1. Sn₂S₃Se [P-1, no. 2]: DFT (LDA) (remark: doubtful: it includes the strain energy of another functional's geometry) E − E(Cm ordering) -1.995 meV per atom
2. MgHgSe₂ [Cm, no. 8]: hybrid DFT (HSE06) E − E(Cm ordering) 1.140 meV per atom
3. LiCu₂TaSeS₃ [Ima2, no. 46]: AM05 (remark: doubtful: it includes the strain energy of another functional's geometry) E − E(Cm ordering) 1.665 meV per atom
4. ZrTeSe [P1, no. 1], P1 chemical order, 58% hetero-pairs: hybrid DFT (HSE06) (remark: doubtful: it includes the strain energy of another functional's geometry) E − E(Cm ordering) -33.57 meV per atom
5. Ag2CdSiS3Te [Pm]: DFT (LDA) (remark: doubtful: it includes the strain energy of another functional's geometry) E − E(Cm ordering) 10.84 meV per atom
6. In2AsP [Pmc21]: DFT (LDA) (remark: doubtful: it includes the strain energy of another functional's geometry) E − E(Cm ordering) -2.166 meV per atom
7. Ag₂HgSnS₃Se [P1, no. 1]: DFT (PBEsol) E − E(Cm ordering) -3.223 meV per atom
8. ZrTi₃B₂ [P-1, no. 2]: hybrid DFT (HSE06) (remark: doubtful: it includes the strain energy of another functional's geometry) E − E(Cm ordering) -26.90 meV per atom